crystal & symmetry & case & functional & remark & result & lab value \\
\hline
ReMo₃S₃Se₂Te₃ & Cm & - & SevenNet-l3i5 (machine-learned potential) & doubtful: it includes the strain energy of another functional's geometry & ΔEf -0.45 eV/atom & - \\
VWN₂ & P-6m2 & - & LDA & - & electronic DOS in a window of about ±0.4 eV centered on the Fermi energy 0.344 states/eV per atom & - \\
Si₂CGe & P3m1 & (11-20) face, 5.2 Å film & PBEsol+D3(BJ) & doubtful: it includes the strain energy of another functional's geometry & surface formation energy 1.04 J m⁻² & - \\
2H-SnS₂ & - & two-dimensional crystal, 2 layers & HSEsol & - & calculated direct gap Eg,dir 2.486 eV & bulk SnS2 (CdI2 type, P-3m1): smallest direct gap = 2.88 eV (single crystal, forbidden direct transitions, optical absorption) \\
Sb₂Se₂Te & R3m & neutral vacancy on the Sb sublattice (next to 3 Se and 3 Te), 35-atom cell, from the pure elements & optB88-vdW & - & E_form 1.98 eV & - \\
CdInAlO₄ & R3m & (11-20) face, 5.0 Å film & GGA-PBEsol & - & surface formation energy 1.09 J m⁻² & - \\
BAs & P63/mmc & sheet, 2 layers & rev-vdW-DF2 & - & electron affinity (EA) 4.81 eV & - \\
ZrSeTe & P3m1 & - & PBE+D3(BJ) & - & volume 26.5 A^3/atom & - \\